Simulation summary

Calculations on an O atom (bonded to 1 In and 2 Ga; 2.90 Å from the defect) at interstitial H (charge +1; as a hydroxyl; nearest metals Ga at 2.4 Å, Ga at 2.5 Å, Ga at 2.5 Å, Ga at 2.6 Å and Zn at 2.8 Å) in low-density a-InGaZnO4 (ρ = 5.24 g/cm³) with r²SCAN (remark: such values missed their lab check; a learned potential made the glass) yield a ¹⁷O quadrupolar coupling constant C_Q of 4.83 MHz and a η (EFG) of 0.51.